First-principles data

Ba2AgNiSb2 (P-6m2) by PBEsol+DMFT → maximum long-time d-shell magnetic moment in the paramagnetic phase 0.580 μ_B, highest instantaneous on-site magnetic moment of the d electrons 0.989 μ_B, QP mass enhancement 2.969
Au$_2$GeSe$_3$ (Imm2) by EV93 → N(E) within ~0.2 eV of E$_F$ 0.268 states/eV per atom
SrPtTeO6 (P312) by LDA → computed minimum vertical band gap 2.552 eV
KGaTe$_2$ (I$\bar{4}$2d) by TM → ΔE$_f$ -0.67 eV per atom
Rh$_4$Fe (R$\bar{3}$m) by LDA → N(E) within ~0.2 eV of E$_F$ 1.304 states/eV per atom, spin polarization P close to the Fermi level -3.22 %, largest local spin magnetic moment μ$_{spin}$ 2.489 μ_B
Ag$_6$Si$_2$O$_7$ (silver pyrosilicate) (P2/c) by PBEsol → photon energy at which the absorption coefficient reaches 10 μm⁻¹ 1.711 eV, reflectivity R(λ = 589 nm) 22.15 %, n at 589 nm 2.598, extinction coefficient at 589 nm 0.634, n at 193 nm 1.871, extinction coefficient at 193 nm 0.982
Ta$_2$Mo$_3$ (I4/mmm) by mBEEF → atomic volume 16.0 Å³/atom
Ba$_2$SrS$_3$ (P$\bar{3}$m1) by PET-OMAD-S (machine-learned potential) (remark: without LO-TO splitting) → top zone-centre optical mode 243 1/cm
N (C2221), at 2 GPa by PET-OMAD-S+D3(BJ) (machine-learned potential) → atomic volume 16.2 Å³/atom
W2N3 (P63/mmc), at 4.5 GPa by r²SCAN+D3(BJ)-ATM+SOC → N(E) within ~0.2 eV of E$_F$ 0.360 states/eV per atom
Ca$_2$MnCrF$_{10}$ (P$\bar{1}$), at 6 GPa by HSE06 (remark: doubtful: two programs disagree under PBEsol) → computed energy gap 4.05 eV
Nb3Ru4Ti (I4/mmm) by r2SCAN → unit cell dimension a 4.331 Å, c-axis length 13.18 Å, calculated density 9.820 g/cm^3, average nearest-neighbor distance 2.687 Å